Computed values

According to r²SCAN + transition-state theory, interstitial H in a non-crystalline In-Al-Zn mixed oxide (In:Al:Zn = 3:1:2 by moles of metal) (154-atom sample no. 1) (remark: a learned potential made the glass; the activation energy is too high, to judge by measurements on In-Ga-Zn oxides) has a log D (base 10, D in cm²/s) for the +1 charge state at 100 °C of -18.4, a log D (base 10, D in cm²/s) for the +1 charge state at 200 °C of -14.8, a log D (base 10, D in cm²/s) for the +1 charge state at 300 °C of -12.5 and a log D (base 10, D in cm²/s) for the +1 charge state at 400 °C of -10.8.

At the HSE06 level, a hafnium–zirconium defect pair (Hf_La–Zr_La) in hexagonal La2O3 (P-3m1) (in its lowest form at each charge) (remark: not checked against measurements) shows a lowest diagonal component of the elastic dipole tensor in its principal axes, for charge state +2 and a Fermi level at the valence band edge (positive if it swells the crystal) of -17.2 eV, a middle principal elastic dipole moment at charge +2, Fermi level at VBM (sign convention: positive expands the crystal) of -10.6 eV and a most positive principal value of the elastic dipole tensor for charge state +2, Fermi level pinned at the VBM (positive for an expansive defect) of -1.1 eV.